First-principles data

Compound & Symmetry & System & Method & Remark & Result \\
\hline
amorphous SiO2 with 1.4 free OH per nm² & - & ligand transfer O* + SiF4 → O-SiF3* + F*, which hands F to a top Si atom (originally bonded to 4 O), 1.45 nm² cell & transition-state theory on RPBE//r2SCAN+rVV10 & not checked against measurements; one patch of a glass that a learned potential made; the site is in a strained three-membered ring; the surface is metastable, as it has a lower form & log10 of the rate per empty site in s⁻¹ for gas-phase reactant at 1 Torr crossing the barrier at 150 °C -17.1; log10 of the rate per empty site in s⁻¹ for gas-phase reactant at 1 Torr crossing the barrier at 250 °C -13.6; log10 of the rate per empty site in s⁻¹ for gas-phase reactant at 1 Torr crossing the barrier at 350 °C -11.3 \\
bond-breaking step SiBrCH3* → CH3* + SiBr* on C54-TiSi2(131) (a < b < c) terminated in Si/Ti & - & - & harmonic transition-state theory on RPBE//rev-vdW-DF2 & the saddle has no imaginary mode on a rigid slab; the barrier may be too low, as DFT didn't follow the whole path & base-10 logarithm of the forward reaction rate constant in s⁻¹ at 200 °C 0.5; base-10 logarithm of the forward reaction rate constant in s⁻¹ at 300 °C 2.6; base-10 logarithm of the forward reaction rate constant in s⁻¹ at 400 °C 4.1; log10 of the reverse rate coefficient in s⁻¹ per surface site at 300 °C, for unit coverages of the reacting species 8.9 \\
perovskite-type CaTiO3 in which sodium replaces 1 of the calcium atoms and niobium replaces 1 of the titanium atoms in 8 formula units & - & one special quasirandom structure, stress-free, space group P1, pseudo-cubic axes ordered a ≤ b ≤ c & r2SCAN+rVV10 & this method missed its lab check; the perovskite cell's tilts and polarity may come from its cation order; the cell is polar, so this may be a frozen ferroelectric's response; its force constants are noisier than usual & a-axis soft-mode frequency 100 1/cm; soft-mode wavenumber along b 60 1/cm; c-axis soft-mode frequency 98 1/cm; soft-mode fraction of the ionic dielectric constant along a 0.35; relative weight of the soft mode in the phonon part of the permittivity (E ∥ b) 0.63; soft-mode fraction of the ionic dielectric constant along c 0.11 \\
Cr substituting for Al at the Σ3 (111)[1-10] symmetric tilt grain boundary in CsCl-type RuAl & - & most stable site, one solute atom per 0.62 nm² & DFT (r2SCAN) & - & minimum Cr-Ru distance from the solute 2.34 angstrom; minimum Cr-Al distance from the solute 2.94 angstrom; Bader charge of the chromium solute 0.82 e; Hirshfeld-projected local moment on the Cr impurity atom 0.00 μ_B; atomic volume of the Cr solute (Voronoi) 13.8 Å^3 \\
hexagonal silicon carbide & P63mc & Si-site Ni at the C core of the vacancy-type Frank partial dislocation, 4H polytype, b = 1/4[0001], ξ along ⟨11-20⟩, faulted (0001) plane, lowest-energy core among those searched, 12.3 Å line length per defect & DFT (r2SCAN) & - & distance between nickel and its closest atom in the bulk, charge -1 1.97 angstrom; q_Löwdin(Ni), bulk, defect charge -1 1.12 e; Hirshfeld magnetic moment of Ni in the bulk in charge state -1 1.58 μ_B \\
[Hf(C6H4O2)(OH)(H2O)4]⁺ dissolved in water & - & pentagonal bipyramidal, singlet, ligand bound by 2 phenolic O; ligand, in any protonation state: catecholate & ωB97M-V/SMD//B3LYP-D4 with no outer waters & - & lowest Wiberg bond order from Hf to the ligand's phenolic O 0.66; highest Wiberg bond order from Hf to the ligand's phenolic O 0.67; WBI of the Hf–O(hydroxide) bond 0.88; lowest Hf–O(H2O) WBI 0.31; greatest Hf–Ow Wiberg index among the water ligands 0.36 \\
cubic Zn4SeS3 & P-43m & Mo(i) center, atomically ordered alloy & DD-RSH-CAM & a lower state may be missing; this method missed its lab check & maximum stable charge state, q_max 3 e \\
adsorbed SiH2I on CoSi(100) (mixed Co/Si termination, CH2CHCH2 precoverage 3.4 nm⁻²) & - & in-plane cell area 1.17 nm² & RPBE//rev-vdW-DF2 & the same calculation in rev-vdW-DF2 missed its lab check on clean surfaces; the layer rearranges into a higher form than its reference, and a lower one may exist & ΔEf (vs. SiH4(g), HI(g), H2(g)) -0.52 eV; adsorption energy difference from the bare surface (positive if weaker) 1.26 eV \\
a-GaZnO (Ga:Zn = 5:1) & - & O atom (bonded to 3 Ga; 3.20 Å from the defect) at interstitial H (charge +1; as a hydroxyl; nearest metals Ga at 2.4 Å, Ga at 2.4 Å, Ga at 2.5 Å, Ga at 2.9 Å and Zn at 3.1 Å) & LAK on r2SCAN geometries & such values missed their lab check; a learned potential made the glass & ¹⁷O quadrupolar coupling constant C_Q 5.28 MHz \\
SiH2Cl2* → SiHCl2* + H* step on IrSi(011) with Si termination, axes b < a < c, and 19.1 Ir per nm² preadsorbed & - & in-plane cell area 1.57 nm² & r2SCAN+rVV10//rev-vdW-DF2 & the same calculation in rev-vdW-DF2 missed its lab check on clean surfaces' barriers; the saddle is mainly another motion than the bond's breaking & Ea,app (from the gas-phase reactant) -0.82 eV \\
(0001)-oriented α-Al2O3 with its surface hydroxylated to 15.3 bridging OH per nm² & - & O atom (in C4H10O2Si; bonded to C and Si; accepting an H bond from O; one of 2 alike) of the adsorbed product of the step O-H* + O-Si(OEt)3* → (O)2Si(OEt)2* + EtOH (earlier: Si(OEt)4 binds at O-H and loses OEt as EtOH), θ = 0.73 nm⁻² & r2SCAN ΔSCF on r2SCAN+rVV10 geometries & not checked against measurements; the product may have lower forms & O 1s BE shift from O bonded to C and Si in TEOS vapor -0.91 eV; initial-state part of the O 1s shift (relative to O bonded to C and Si in gaseous Si(OEt)4) -0.08 eV; final-state (screening) part of the O 1s shift (relative to O bonded to C and Si in gaseous Si(OEt)4) -0.83 eV \\
amorphous Si2N2O with 1.7 NH2, 3.4 OH and 3.4 NH per nm² & - & surface N atom (bonded to 2 H and Si, and to Hf of the adsorbate; level with the adsorbate-free surface's top heavy atom; one of 2 alike) beside intact adsorbed HfCl4, coverage 0.85 per nm² & r2SCAN+rVV10 & one small patch, and a learned potential made the glass; the surface is metastable, as it has a lower form & internuclear distance of the nitrogen-hydrogen bond 1.02 angstrom; internuclear distance of the nitrogen-silicon bond 1.77 angstrom; interatomic distance of the N-Hf bond (substrate to adsorbate) 2.46 angstrom \\
zinc atom replacing aluminum at the Σ3 [1-10](111) symmetric tilt grain boundary in NiAl of CsCl type & - & solute at the most compressed Al site of the GB, 1 atom per 0.57 nm² & DFT (r2SCAN) & not checked against measurements & segregation energy relative to a substitutional site in bulk NiAl (negative = favorable segregation) 0.01 eV \\
the aqueous cleavage of the Ge-O bond of GeF3-OSi(OH)3 (a cluster model of a silicate of Ge) by HF & - & 3 further explicit waters, etchant at 1 mol/L, associative path & ωB97M-V/C-PCM//B3LYP-D4 & this method missed its lab check; the change with temperature is unreliable & lg(k/s⁻¹) per bond from Eyring theory at 80 °C and c(etchant) = 1 mol/L 5.4 \\
Ge_2O≡Ge dangling bond near the Ge(001)/SiO2 interface & - & 0.6 Å into the Ge from interface 1, total charge +1, reaction: Ge-H → bare Ge + H in a nearby bond & hybrid DFT (HSE06) & one path at one site in one model; a carrier stays in the bands, so the reacting atoms have another charge; not checked against measurements & Ea (forward) 1.88 eV; back-reaction barrier, Eb,rev 0.58 eV; reaction energy (negative = exothermic) 1.30 eV \\
boundary diffusion of B in hcp Ru along the (11-24)[1-100] symmetric tilt boundary & - & - & DFT-PBEsol & the same calculation in r2SCAN missed its lab check & activation energy for migration of interstitial B along [1-100] 2.75 eV; activation energy for migration of interstitial B along [22-4-3] 2.21 eV \\